Simulation summary

When In2AsP (P-4m2) (uniaxial strain ∥ [001]: -2%) is calculated with GFN1-xTB (tight binding) (remark: without LO-TO splitting), the maximum zone-center phonon frequency (no LO-TO splitting) is 331 cm⁻¹.
When GaAl5PAs5 (Cm) (cell parameters taken from InAl5PAs5) is calculated with LDA, the direction-averaged hole mass m_h (harmonic mean) is 0.196 m₀.
We ran r²SCAN on BaCaSb4 (Pm) (+0.8% biaxial strain parallel to (001)) (remark: doubtful) and found that its DOS near E_F (about ±0.2 eV) is 0.158 states/eV per atom.
When Na3AsSe4 (P-42_1c) is calculated with PBEsol (remark: doubtful: it includes the strain energy of another functional's geometry), the E_form is -0.67 eV atom⁻¹.